Simulation summary

We ran RPBE//rev-vdW-DF2 on CCCHCO on Co(0001) (remark: the same calculation in rev-vdW-DF2 missed its lab check) and found that its formation energy E_f with respect to gaseous CH4, H2O and H2 is 7.35 eV.

When Ta(CH2)(CH3)2Cl2/Al3Ta(110) (Al-terminated) is calculated with rev-vdW-DF2 (remark: this method missed its lab check), the formation energy relative to Ta(s), CH4(g), HCl(g) and H2(g) is -0.46 eV.

When atomic O coadsorbed with 3.9 preadsorbed CO per nm² on Ru(0001) (1.02 nm² cell) is calculated with optB88-vdW//rev-vdW-DF2 (remark: the same calculation in rev-vdW-DF2 missed its lab check on clean surfaces), the formation energy with H2O(g) and H2(g) as reference states is -0.59 eV and the E_ads − E_ads(clean surface), positive if weaker is 0.10 eV.

When Cl occupying the oxygen site in amorphous 2:1:1 In-Ga-Zn oxide (at an O site originally bonded to In at 2.02 Å, In at 2.06 Å, In at 2.12 Å, Fermi level at the conduction band minimum, against ½Cl2 and ½O2) is calculated with r²SCAN (remark: a learned potential made the glass; not checked against measurements; one site in one model; the ion has left its site, so it's more like an interstitial near a neutral vacancy; in a larger cell the conduction band may take its electrons), the ΔEf (charge -1) is 2.74 eV.